First-principles data

HSE06 on r2SCAN geometries run on InGaZnO4 in the amorphous state, O atom (of a hydroxyl; neighbours Ga at 1.87 Å (which has 5 O), In at 2.10 Å (6 O); H at 0.995 Å; 1.0 Å from the defect) at interstitial H (charge +1; as a hydroxyl; nearest metals Ga at 2.3 Å, In at 2.6 Å, Ga at 2.6 Å, Zn at 2.7 Å and Ga at 2.9 Å) (remark: such values missed their lab check; a learned potential made the glass) finished: quadrupole coupling C_Q of ¹⁷O = 6.13 MHz, field-gradient asymmetry η = 0.61